DFT results

Ti-doped Σ5 (001) twist grain boundary in bcc Mo, most stable site, solute coverage of 1 atom per 0.99 nm² by DFT-r2SCAN => shortest Ti-Mo distance from the solute 2.69 Å, Bader partial charge of the Ti impurity atom 1.23 e, titanium solute atomic volume from Voronoi analysis 17.6 Å³